First-principles data

We ran PBEsol on rescaled r2SCAN geometries on Clᵢ in rhodium monosilicide (RhSi) (space group #62) (lowest-energy site, Cl referenced to HCl with H₂ as by-product) (remark: not checked against measurements) and found that its solution energy (without zero-point energy) is 5.84 eV and its solution energy (with zero-point energy from r2SCAN) is 5.84 eV.
We ran rev-vdW-DF2 on SiHBr₂ on Si-terminated h-MoSi₂(101̄1) (remark: the surface itself rearranges; a bond is so stretched that an adsorbate may be little more than its pieces; some starts fell apart, so it may be short-lived) and found that its shortest bond from adsorbate Br to surface Mo is 2.75 Å, its Si-H bond length within the adsorbate is 1.50 Å and its Si-Br bond length within the adsorbate is 2.29 Å.
When gaseous Rh(CO)(N2) (name: carbonyl(dinitrogen)rhodium) is calculated with G0W0@ωB97X-D3(BJ)//ωB97X-D3(BJ) (remark: not checked against measurements), the binding energy of occupied level 7 (counted from the highest, with levels of like energy grouped) is 15.0 eV, the binding energy of occupied level 8 (counted from the highest, with levels of like energy grouped) is 15.8 eV, the binding energy of occupied level 9 (counted from the highest, with levels of like energy grouped) is 16.8 eV, the binding energy of occupied level 10 (counted from the highest, with levels of like energy grouped) is 17.3 eV, the binding energy of occupied level 11 (counted from the highest, with levels of like energy grouped) is 18.8 eV and the binding energy of occupied level 12 (counted from the highest, with levels of like energy grouped) is 20.4 eV.
We ran optB88-vdW on rev-vdW-DF2 geometries on an ordered monolayer of the aminosilane C15H36N2Si (O-H* + R-SiMe2(NMe2) → O-SiMe2R* + HNMe2, R = 11-aminoundecyl) on α-quartz SiO₂(0001) slab with a geminal hydroxyl coverage of 9.7 OH/nm² (remark: not checked against measurements; a small difference, which magnifies errors) and found that its reaction energy per added molecule (on going from 1.95 to 2.44 per nm², negative if favourable) is -1.4 eV and its reaction energy per added molecule (on going from 2.44 to 3.25 per nm², negative if favourable) is -0.8 eV.
When P21/c HfO₂ with 3.12% of the cations replaced by Mg and 6.25% by Ta (stress-free, Hf₂₉Ta₂MgO₆₄ SQS supercell, one configuration) is calculated with PBEsol (remark: not checked against measurements), the shortest edge of the pseudocubic cell is 5.085 Å, the middle edge of the pseudocubic cell is 5.163 Å and the longest edge of the pseudocubic cell is 5.264 Å.
When Re6 cluster adsorbed on clean GaN(101̄0) (most favorable lying-down configuration) is calculated with r2SCAN+rVV10 (remark: the flat form isn't level), the shortest Re-Re distance within the cluster is 2.23 Å, the shortest distance to a surface N atom is 1.91 Å, the net Bader charge on the cluster is 1.29 e, the net Hirshfeld spin moment on the cluster is 0.1 μB and the adhesion energy against the free cluster frozen in this shape (positive if bound) is 13.65 eV.
We ran ωB97M-V/SMD//B3LYP-D4 on the aqueous cleavage of the Si-Si bond of SiHF2-SiH3 (a cluster model of silicon) by OH⁻ with N(CH3)4⁺ (3 further explicit waters, etchant at 1 mol/L, its parts already together, associative path) (remark: this method missed its lab check; the change with temperature is unreliable) and found that its Gibbs energy barrier at 80 °C (largest rise from the reactants or any minimum reached first) is 50.5 kJ/mol and its log10 of the Eyring rate per bond in s⁻¹ (80 °C, 1 mol/L of preassociated etchant) is 5.4.
We ran RPBE ΔSCF on r2SCAN+rVV10 geometries on a surface Ag atom (bonded to H and 9 Ag; 0.1 Å above the adsorbate-free surface's top heavy atom; one of 3 alike) beside the adsorbed product of the step H2O → OH* + H* (H2O dissociates at a bond to H) on bare Ag(111) (coverage 0.87 per nm²) (remark: the product may have lower forms) and found that its core-level Ag 3d5/2 binding energy (from the Fermi level, calibrated to one measured line) is 368.26 eV and its core-level Ag 3d5/2 binding-energy shift (relative to the substrate's own line) is -0.05 eV.
We ran r2SCAN on r2SCAN+rVV10 geometries on 2H-phase WSe₂ (P63/mmc) with 12.5% substitution of V for W (dopant density 2.0×10²¹ cm⁻³) (layered crystal in bulk form, neutral dopant superlattice, r2SCAN+rVV10 cell parameters of the undoped host, SOC excluded) (remark: not checked against measurements) and found that its mean energy of the majority-spin V d level in the valence band (above the valence band edge) is -0.78 eV, its bottom of the majority-spin V d level in the valence band (above the valence band edge) is -1.08 eV, its top of the majority-spin V d level in the valence band (above the valence band edge) is -0.17 eV, its filling of the majority-spin V d level in the valence band is 94 % and its share on V of the majority-spin V d level in the valence band is 34 %.
We ran binary-encounter-Bethe (BEB) theory on G0W0 levels//ωB97X-D3(BJ) on gaseous In(OMe)3 (name: trimethoxoindium) (remark: not checked against measurements) and found that its electron-impact ionization rate coefficient (Maxwellian electrons, kT = 2 eV) is 3.8e-16 m³/s, its electron-impact ionization rate coefficient (Maxwellian electrons, kT = 3 eV) is 3.2e-15 m³/s, its electron-impact ionization rate coefficient (Maxwellian electrons, kT = 5 eV) is 2.2e-14 m³/s and its electron-impact ionization rate coefficient (Maxwellian electrons, kT = 10 eV) is 1.2e-13 m³/s.
We ran r2SCAN ΔSCF on r2SCAN+rVV10 geometries on a C atom (in C2H3O2, which has no bond to the surface; bonded to 2 O and C) of reacted acetic acid (split into C2H3O2 (with no bond to the surface) and H (on N)) on AlN(10-10), with one NH2 on each top Al and one H on each top N (coverage 1.08 per nm²) (remark: not checked against measurements; other products may be lower) and found that its core-level C 1s binding-energy shift (relative to C bonded to 2 O and C in gaseous AcOH) is -3.20 eV, its initial-state part of the C 1s shift (relative to C bonded to 2 O and C in gaseous AcOH) is -1.54 eV and its final-state (screening) part of the C 1s shift (relative to C bonded to 2 O and C in gaseous AcOH) is -1.66 eV.
When a surface Zn atom (bonded to 4 O; 1.3 Å below the adsorbate-free surface's top heavy atom; one of 2 alike) beside intact adsorbed AlCl3 on hydroxylated wurtzite ZnO(0001), with 5.6 bridging OH per nm² (coverage 0.92 per nm²) is calculated with HSE06 ΔSCF on r2SCAN+rVV10 geometries (remark: its lab check passed, but had no case like this; the slab has an unscreened polarization field; partly dissociated, with a bond stretched by over 18%; the slab's own field lowers the top's lines by roughly 0.2 eV against the substrate's; at best metastable, as a reacted form is lower; a bond of the surface opens), the core-level Zn 2p3/2 binding-energy shift (relative to the substrate's own line) is 0.70 eV.